| Crystal | Space group | System | Theory | Result | lab value |
|---|---|---|---|---|---|
| rhombohedral ordered Cd₀.₂Zn₀.₈S | R3m, rhombohedral | (112̄0)-oriented surface, slab thickness = 7.7 Å | RPBE | ionization energy 6.06 eV | - |
| Li2Al2Si3GeO12 | P1 | - | GGA-PBE | volume per atom 10.3 Å³ per atom | - |
| Sb2Te3 | Pnma | sheet, 2 layers | optB86b-vdW | electron affinity χ 4.22 eV | - |
| trigonal CrMnTe₂ | P3̄m1, trigonal | (101̄0)-oriented surface, slab thickness = 10.6 Å | GGA-PBEsol | net magnetization 1.84 μB/atom | - |
| tetragonal CdCuF₄ | I4/mcm, tetragonal | - | HSE06 | net magnetization 0.17 μB/atom | - |
| orthorhombic Pt₃GeSi | Cmcm, orthorhombic | Ge-site Sn (SnGe), 1 of 6 replaced | GGA-PBE | unit-cell parameter a 3.264 Å; lattice parameter b 12.48 Å; c-axis length 7.881 Å; average distance from the dopant site to its 7 nearest neighbors 2.710 Å; relative change in mean atomic volume 1.283 % | - |
| CdI2-type PtO₂ | - | nanosheet, layer count 2 | vdW-DF-C09 | m_e* 1.04 mₑ | - |
| monoclinic MgSiO₃ | C2/m, monoclinic | (100)-oriented surface, slab thickness = 18.8 Å | HSE06@PBE | computed minimum direct energy gap 6.403 eV | bulk MgSiO3 (enstatite, Pbca): band gap = 8.8 eV (300 K, normal-incidence specular reflectance) |